transition-state theory on ωB97M-V//r2SCAN+rVV10 run on non-crystalline SiO2 with 4.1 surface OH groups per square nanometer, reaction O-[C3H9Si]* + Ir(acac)3 → O-Ir(acac)2* + [C3H9Si]acac (Ir(acac)3 = tris(acetylacetonato)iridium) at a full inhibitor layer of (dimethylamino)trimethylsilane (bound by SiMe3(NMe2) + H* → SiC3H9* + C2H7N; 2.8 per nm²), less one molecule per cell,, 1.45 nm² cell, gas at 10 Pa (remark: not checked against measurements; a higher saddle may lie on the way; one patch of a glass that a learned potential made; the slab has a lower form; with estimated vibrations) finished: log10 of the surface reaction rate constant relative to the adsorbed state, k in s⁻¹, T = 250 °C = -16.4
optB88-vdW//r2SCAN+rVV10 run on bare Ru(0001), full inhibitor layer of hexafluoroacetylacetone (enol) (bound by Hhfac → C5HO2F6* + ½ H2), 1.57 nm² cell, 2.5 molecules per nm² (remark: r2SCAN+rVV10 missed its lab check on layers' densities and losses) finished: mean reaction energy per molecule = -1.83 eV, reaction energy of putting back the most weakly held molecule = -1.60 eV
r2SCAN run on low-density amorphous structure of InGaZnO4 at 5.53 grams per cubic centimetre, O atom (bonded to 1 In, 1 Ga and 1 Zn; 3.14 Å from the defect) at an O vacancy holding one H (charge -1; as H on metal; the missing O was bonded to 2 In, 1 Ga and 1 Zn; nearest metals Zn at 1.9 Å, Ga at 2.0 Å, In at 2.6 Å, In at 2.8 Å and Ga at 3.2 Å) (remark: not checked against measurements; a learned potential made the glass; metals trap two of the electrons, and in HSE06 such forms are almost never as stable as charge +1; without the cell's charged background, about 0.2 eV higher per unit of positive charge; with the core hole its sign may differ) finished: initial-state O 1s core-level binding energy shift relative to the O average in the defect-free film = 0.20 eV, initial-state contribution to the O 1s binding energy shift, referenced to the same atom with no defect present = -0.04 eV
RPBE//rev-vdW-DF2 run on the reaction Ta(CH3O)4* → Ta(CH3O)3* + CH3O* on Si-terminated TaSi2(10-12) (remark: this method puts whole depositions too far uphill; the surface itself rearranges) finished: reaction energy relative to isolated adsorbed species, without coadsorbate interactions = 0.24 eV
ωB97M-V//ωB97X-D3(BJ) run on gaseous SnH3(tBu), name: (tert-butyl)trihydridotin finished: C 2p AO contribution to the ionized MO (vertical ionization) = 49 %, H 1s AO contribution to the ionized MO (vertical ionization) = 24 %, Sn 5p AO contribution to the ionized MO (vertical ionization) = 22 %, r_rms (ionized orbital, vertical ionization) = 2.0 angstrom
HSE06-D3(BJ)//r2SCAN+rVV10 with a ωB97M-V cluster correction run on H-terminated Si(110) (one H per surface Si atom), etch step (*Si)(*SiH)2SiH + H2O(g) + H2O(g) → (*Si)(*SiH)2Si(OH) + H2(g) + H2O(g) (H2O replacing H, with a second H2O as the proton's relay), 1.25 nm² cell (remark: r2SCAN+rVV10 missed its lab check on barriers) finished: energy barrier from the adsorbed reactants to the transition state = 1.65 eV, TS energy relative to isolated reactants = 1.16 eV, activation energy of the reverse reaction starting from the adsorbed products = 2.01 eV
r2SCAN with semicore states run on amorphous indium gallium zinc oxide with an atomic ratio of In:Ga:Zn = 4:2:3, In atom (bonded to 6 O at 2.03 to 2.53 Å), defect-free, quenched sample 4 (remark: such values missed their lab check, which had only other elements; a learned potential made the glass) finished: ¹¹⁵In C_Q = -326 MHz
PBEsol run on a single Mo adatom on Cu(100) with Co in a quarter of its top layer (remark: the same calculation in r2SCAN+rVV10 missed its lab check on metal adatoms; functionals disagree on its spin; the added element's arrangement is assumed) finished: adatom binding energy relative to the free atom (negative = bound) = -4.373 eV